Mn₃NaO₆(0 1 0) [C2/m], thickness t = 16.9 Å / r²SCAN+rVV10 (remark: doubtful: it includes the strain energy of another functional's geometry) / surface formation energy: 1.12 J/m^2
W₈Ti(1 1 0) [I4/mmm], thickness t = 20.1 Å / EAM (force field) / surface formation energy: 2.65 J/m^2
cubic Rb3Bi [Fm-3m], (110) surface, 9.5 Å film / SevenNet-0 (machine-learned potential) / surface formation energy: 0.07 J/m^2
WGe2 [I4/mmm], (101) surface, 6.1 Å film / HSEsol (remark: doubtful: it includes the strain energy of another functional's geometry) / surface formation energy: 2.08 J/m^2
CrV₂Ti(1 1 0) [P4/mmm], thickness t = 4.1 Å / r²SCAN / surface formation energy: 2.41 J/m^2
CoFe₂Mn₂(0 1 0) [Fmmm], thickness t = 5.9 Å / SOGGA (remark: doubtful: it includes the strain energy of another functional's geometry) / surface formation energy: 2.91 J/m^2
antifluorite Li₂S(1 1 0) [Fm3̄m], thickness t = 4.0 Å / LDA (VWN) (remark: doubtful: it includes the strain energy of another functional's geometry) / surface formation energy: 0.59 J/m^2
MnKCl₃(1 0 1) [P4/mbm], thickness t = 8.1 Å / HSE (remark: not the ground state) / surface formation energy: 0.13 J/m^2
Al(0 0 1) [P4₁32], thickness t = 5.2 Å / r²SCAN / surface formation energy: 0.94 J/m^2 [experiment: Al (phase not stated): mean surface energy 1.08 J/m² (at melting point)]
Sn₂Ir₂Zn(112̄0) [P3̄m1], thickness t = 8.7 Å / PET-MAD-S 1.6 (machine-learned potential) / surface formation energy: 1.27 J/m^2
Sn₂InPd₂Au(112̄0) [P3̄m1], thickness t = 9.1 Å / r²SCAN / surface formation energy: 0.69 J/m^2
Pt₂YSi(1 0 0) [Pnma], thickness t = 10.9 Å / MACE-MPA-0 (machine-learned potential) / surface formation energy: 1.61 J/m^2
BiCsN(0 1 0) [C2/m], thickness t = 8.1 Å / GGA-PBEsol (remark: doubtful: the cell, or its vacuum, may be too small for this result) / surface formation energy: 0.20 J/m^2
AlTaB(0 0 1) [Cmcm], thickness t = 4.6 Å / HISS (remark: doubtful: it includes the strain energy of another functional's geometry) / surface formation energy: 2.79 J/m^2
NbRuP [Pnma], (001) surface, 7.1 Å film / BEEF-vdW (remark: doubtful: it includes the strain energy of another functional's geometry) / surface formation energy: 2.63 J/m^2
BaMgGe [P213], (110) surface, 5.1 Å film / SevenNet-l3i5 (machine-learned potential) / surface formation energy: 0.35 J/m^2
SrIn2Bi [Pmmn], (100) surface, 9.7 Å film / DFT-LDA (remark: doubtful: it includes the strain energy of another functional's geometry) / surface formation energy: 0.53 J/m^2
CdCu₂GeSSe₃(0 1 0) [Cm], thickness t = 12.0 Å / r²SCAN / surface formation energy: 0.55 J/m^2
In₃PAs₂(101̄0) [P3̄m1], thickness t = 3.4 Å / GGA-PBEsol / surface formation energy: 0.60 J/m^2
Ga₅Rh₂(0 0 1) [C2/c], thickness t = 10.7 Å / PET-OMAD-S (machine-learned potential) / surface formation energy: 1.15 J/m^2
Sc₄PS₄(1 1 0) [I4/m], thickness t = 5.8 Å / HSEsol (remark: doubtful: it includes the strain energy of another functional's geometry) / surface formation energy: 1.23 J/m^2
AgNbHf(1 0 0) [P4/nmm], thickness t = 8.5 Å / GGA-PBEsol / surface formation energy: 2.13 J/m^2
CoNi3Al3 [Imm2], (100) surface, 5.3 Å film / MACE-MPA-0 (machine-learned potential) / surface formation energy: 1.80 J/m^2
Au5Al [P-62m], (10-10) surface, 12.9 Å film / HSE (remark: doubtful: it includes the strain energy of another functional's geometry) / surface formation energy: 0.96 J/m^2
Bi₂ZnO₆(101̄1) [P3̄1m], thickness t = 9.7 Å / PBEsol+U (remark: doubtful: it includes the strain energy of another functional's geometry) / surface formation energy: 0.63 J/m^2
TlCl(0 0 1) [Fm3̄m], thickness t = 12.7 Å / HSE / surface formation energy: 0.05 J/m^2
Au₂Y₃Ge₄(1 1 0) [C2/m], thickness t = 8.0 Å / HSE (remark: doubtful: it includes the strain energy of another functional's geometry) / surface formation energy: 0.94 J/m^2
Nb₂TiN₃(112̄0) [P6̄m2], thickness t = 4.4 Å / r²SCAN / surface formation energy: 2.99 J/m^2
Yb2OS2 [P21/c], (010) surface, 6.7 Å film / r²SCAN / surface formation energy: 1.23 J/m^2
CrNb₅(0 1 0) [Cmmm], thickness t = 13.4 Å / HSE (remark: doubtful: it includes the strain energy of another functional's geometry) / surface formation energy: 2.20 J/m^2
Pd₂Sc₂Ge(1 1 0) [C2/c], thickness t = 9.5 Å / r²SCAN / surface formation energy: 1.58 J/m^2
AlV₈Ge₂(0 0 1) [C2/m], thickness t = 5.6 Å / HSE (remark: doubtful: it includes the strain energy of another functional's geometry) / surface formation energy: 2.71 J/m^2